Simulation summary

rev-vdW-DF2 run on (benzene)(1,3-cyclohexadiene)ruthenium adsorbed on bare Co(0001), intact molecule, surface coverage 1.19 nm^-2 (remark: partly dissociated, with a bond stretched by over 18%) finished: minimum C-Co distance between adsorbate C and surface Co = 2.02 Å